We ran r2SCAN+rVV10 on the reaction Si-H + HBr → Si-Br + H2 of one molecule with one Si-H bond in a-SiCN:H with 39 at.% H (modeled as Si36N22C28H54) (attack at Si bearing 1 H and 3 N, leaving H attached to 1 Si, one 1.47 Å bond chosen as representative) (remark: not checked against measurements; the glass is a bond-switching model) and found that its relative energy ΔE of the reactant complex (free gas + empty glass = 0) is -0.52 eV.

When polar o-HfO2 (Pca2_1) with a cation sublattice that is 6.25% W and 3.12% vacant, the vacancies compensating the W (no applied stress, one SQS realization with cell contents Hf29W2O64) is calculated with hybrid DFT (HSE06), the average low-frequency dielectric constant at constant strain is 23.8, the static dielectric constant for E ∥ a (long axis), clamped cell is 20.0, the κ along b (static, fixed strain) is 23.8 and the static dielectric constant along the polar c axis at fixed strain is 27.4.

When Rh(CH3NC(CH3)NCH2)(CO)2 adsorbed on Rh(111) precovered with 23.5 B per nm² (slab area 1.57 × 10⁻¹⁴ cm² per cell) is calculated with rev-vdW-DF2 (remark: the surface itself rearranges; the layer rearranges into a lower form than its reference; an adsorbed state may be short-lived; the search may have missed a lower arrangement of the layer), the shortest Rh-B distance (adsorbate Rh, surface B) is 2.25 Å, the shortest C-B distance (adsorbate C, surface B) is 1.64 Å, the shortest N-B distance (adsorbate N, surface B) is 1.49 Å, the max. C-N bond length (adsorbate) is 1.47 Å, the carbon–carbon bond length in the adsorbate is 1.51 Å and the d_Rh–N of the adsorbed species is 2.19 Å.

We ran optB88-vdW//r2SCAN+rVV10 on methanethiol adsorbed on pristine Mo(110) (1.12 nm² of surface per supercell) (remark: not checked against measurements) and found that its molecular adsorption energy (negative if bound) is -1.57 eV.

We ran HSE06//r2SCAN+rVV10 on the reaction O(surface) + F2(g) → 2 F(surface) + 1/2 O2(g) on fluorinated In2O3(111) in the bixbyite structure, with 3.4 bridging F nm⁻², after replacing 1.1 O nm⁻² by 2 F each (periodic surface cell, 1.78 nm² in area) (remark: not checked against measurements) and found that its cumulative average reaction energy up to this coverage, starting from zero is -4.39 eV.

We ran DFT (r2SCAN) on an O atom (bonded to 2 In and 2 Zn; 2.43 Å from the defect) at an O vacancy (charge +2; the missing O was bonded to 3 In; nearest metals In at 2.1 Å, In at 2.3 Å, In at 2.9 Å, Zn at 2.9 Å and Zn at 3.1 Å) in amorphous ternary oxide containing indium and zinc in a mole ratio of 1 to 5 (remark: not checked against measurements; a learned potential made the glass; includes a lasting rearrangement of the glass; without the cell's charged background, about 0.2 eV higher per unit of positive charge; with the core hole its sign may differ) and found that its initial-state O 1s core-level shift (CLS) from the mean O binding energy in the defect-free film is -0.12 eV and its initial-state O 1s core-level binding energy shift relative to the same atom in the defect-free structure is -0.02 eV.

When the reaction Mo(NMe2)4 → Mo(NMe2)3* + NMe2* (Mo(NMe2)4 = tetrakis(dimethylamido)molybdenum) at a full inhibitor layer of acetylacetone (enol) (bound by Hacac → C5H7O2* + ½ H2; 2.7 per nm²), less one molecule per cell, on pristine W(110) (1.48 nm² of surface per supercell) is calculated with rev-vdW-DF2//r2SCAN+rVV10 (remark: not checked against measurements), the reaction energy with the products still adsorbed, referenced to the separated reactants is 0.10 eV.

When N on O's site next to N on O's site in anatase TiO2 in I41/amd (charge +2) is calculated with DFT (r2SCAN) (remark: such values missed their lab check), the initial-state O 1s BE shift vs. the perfect crystal (avg. of 4 atoms, 2.7 Å from defect center) is 0.20 eV, the initial-state O 1s BE shift vs. the perfect crystal (avg. of 2 atoms, 3.0 Å from defect center) is 0.44 eV, the initial-state O 1s BE shift vs. the perfect crystal (avg. of 2 atoms, 3.5 Å from defect center) is 0.25 eV, the initial-state O 1s BE shift vs. the perfect crystal (avg. of 4 atoms, 3.7 Å from defect center) is 0.18 eV and the initial-state O 1s BE shift vs. the perfect crystal (avg. of 2 atoms, 4.9 Å from defect center) is 0.43 eV.

When polar orthorhombic (Pca21) HfO2 with Sc on 12.5% of the cation sites and compensating vacancies on 3.12% of the O sites ((111) film at +2% biaxial strain, one quasi-random Hf28Sc4O62 cell, single domain, axis 1 the long one and 3 along the polarization as counted from fluorite) is calculated with DFT (LDA) (remark: not checked against measurements), the elastic stiffness constant C44 is 70 GPa, the elastic stiffness constant C55 is 72 GPa and the elastic stiffness constant C66 is 105 GPa.

We ran HSE06 (partly with r2SCAN force constants) + T-matrix and Boltzmann transport on a Be atom occupying a Ga lattice site (Be_Ga) in monoclinic Ga2O3 (Ga tetrahedral site, q = -1, defect density 1e20 cm⁻³, without phonon–carrier scattering, orientation-averaged) (remark: the same calculation in r2SCAN missed its lab check on dopants that give free carriers; the defect's scattering is probably a little low; the change in the bonds probably reaches beyond the atoms calculated; probably a little high, from the phonon mesh) and found that its suppression of the phonon thermal conductivity at 300 K is 7.6 % and its increase in thermal resistivity at 300 K is 5.0 m K/kW.

We ran DFT (r2SCAN) on Al at the Cu/β-Si3N4 coincidence phase boundary, (111) plane of Cu against (0001) plane of β-Si3N4 (on the most loosely packed Cu site, 0.50 nm²/solute, 9:1 matched surface cells, rotated 0°, Si3N4 strained by -0.3%/-0.3%) (remark: not checked against measurements; an idealized interface, with no sites tried inside the Si3N4) and found that its impurity segregation energy with respect to the substitutional position in bulk Cu (negative = attractive) is 0.03 eV.

When an unsupported 1.77-nm-thick nanosheet with (001) faces, made of NbAs in I4_1md (12-atomic-layer asymmetric slab, ordered O adsorption on the Nb-terminated top side at 8.3 × 10¹⁴ atoms/cm², 300 K, conduction along the low-conductance in-plane <100> axis) is calculated with DFT (r2SCAN) (remark: not checked against measurements), the conductance per unit width in the ballistic limit is 4.88 G₀/nm, the G_ballistic/A is 0.214 ×10¹⁵ S/m², the bulk-normalized ballistic conductance per area is 4.24 and the conductivity relative to bulk at the same constant relaxation time is 3.83.

When the etch step *Hf + *OH + HF(g) + H2O(g) → *Hf-F + H2O(g) + H2O(g) (HF turning OH into H2O, with H2O as the proton's relay) on aminated m-HfO2(001) (3.8 bridging NH2/nm², 3.8 bridging OH/nm²) (periodic surface cell, 1.06 nm² in area) is calculated with HSE06-D3(BJ)//r2SCAN+rVV10 (remark: not checked against measurements; the surface is metastable, as it has a lower form), the E_ads of both molecules together before reaction (negative if bound) is -1.04 eV.

When the reaction RuCpEt(CO)2 → C9H9O2Ru* + H* (by C-H scission; RuCpEt(CO)2 = dicarbonyl(cyclopentadienyl)(ethyl)ruthenium) on clean C54-TiSi2(001) surface (1.57 nm² of surface per supercell) is calculated with r2SCAN+rVV10 (remark: the slab has a lower form), the partial charge of the reacting Ti atom at the transition state from Bader analysis is 1.41 e, the partial charge of the reacting C atom at the transition state from Bader analysis is -0.44 e and the partial charge of the reacting H atom at the transition state from Bader analysis is -0.50 e.

We ran scalar-relativistic r2SCAN on the H–Rb pair (neutral atoms, isolated) (lowest of the calculated electronic states) and found that its energy gap between the two lowest electronic configurations found at 0.1 Å is 0.91 eV, its energy gap between the two lowest electronic configurations found at 0.125 Å is 0.81 eV, its energy gap between the two lowest electronic configurations found at 0.15 Å is 0.78 eV, its energy gap between the two lowest electronic configurations found at 0.2 Å is 0.84 eV, its energy gap between the two lowest electronic configurations found at 0.25 Å is 0.91 eV and its energy gap between the two lowest electronic configurations found at 0.3 Å is 0.94 eV.

We ran DFT (r2SCAN) on pristine Al-terminated (001) surface of Os2Al3-type Ru2Al3 (terminated with the top layer 1.26 Å above the next ((Ru)) layer, (1×1) surface cell) and found that its top interlayer relaxation Δd12 (negative = contraction) is -7.5 %.